exchange reaction GeH4(g) + SiCl4(g) → GeH3Cl(g) + SiHCl3(g) | ωB97X-D3(BJ) | S(products) − S(reactants) at 298 K and 1 bar: 29.4 J/(mol K) | ΣZPE(products) − ΣZPE(reactants): 4.7 kJ mol⁻¹